formula & symmetry & functional & result \\
\hline
AcNpO5 & Immm & r2SCAN shifted to the HSE06 gap+SOC & index of refraction along a at a wavelength of 589 nm 2.16; RI at 589 nm (along b) 2.10; n$_c$(589 nm) 2.09 \\
BaPdPtGa2 & P4/nmm & r²SCAN & ε$_1$ at 633 nm -7.8; imaginary part of the relative permittivity at 633 nm 13 \\
antifluorite sodium polonide & - & r2SCAN+rVV10 & average partial charge on sodium by Bader partitioning 0.82 e; average partial charge on polonium by Bader partitioning -1.63 e \\
sodium gallium molybdenum fluoride (Na$_2$GaMoF$_8$) & Cmmm & r2SCAN+U & nearest-neighbour bond length d(Ga–F) 1.83 angstrom; nearest-neighbour bond length d(Mo–F) 2.02 angstrom; nearest-neighbour bond length d(Na–F) 2.20 angstrom \\
lanthanum rhodium tin boride (La$_2$Rh$_5$SnB$_2$) & P4/mbm & r²SCAN & interband imaginary permittivity ε″ at 3 eV 15; interband imaginary permittivity ε″ at 5 eV 14 \\
TlCd2F5 & Cmcm & r²SCAN & nearest-neighbour bond length d(Cd–F) 2.21 angstrom; nearest-neighbour bond length d(Tl–F) 2.61 angstrom \\
CaOs4Si2 & Cmmm & r²SCAN & electronic DOS at the Fermi energy 0.16 per eV per atom \\
calcium gallium telluride (CaGa$_2$Te$_4$) & I$\bar{4}$ & r2SCAN+rVV10 & m$_n$* parallel to the (001) plane 0.49 mₑ; electron effective mass along c 0.41 mₑ \\
HgFeBrF$_4$ & C2/m & r2SCAN+U+rVV10 & energy above the convex hull 133 meV atom⁻¹; theoretical density 5.21 g/cm³; SOC-corrected formation energy -1.835 eV per atom \\
Fe$_4$Ni$_7$Cu intermetallic & P$\bar{1}$ & r²SCAN & average partial charge on iron by Bader partitioning 0.37 e; average partial charge on nickel by Bader partitioning -0.20 e; average partial charge on copper by Bader partitioning -0.04 e \\
TlGaPaCl6 & P-31c & r2SCAN+rVV10 shifted to the HSE06 gap & n$_{⊥c}$ (λ = 589 nm) 1.83; n$_c$(589 nm) 1.77 \\
YCoSi2 & Cmcm & r²SCAN & free-carrier plasma energy without interband screening 4.70 eV; smallest eigenvalue of the unscreened plasma frequency tensor 2.81 eV; lowest plasmon frequency 17.26 eV; opaque-surface solar absorptance α$_{sol}$ 47 %; T$_{lum}$ (film thickness 10 nm) 37 %; hyperbolic spectral bandwidth Δ(ħω) 0.00 eV \\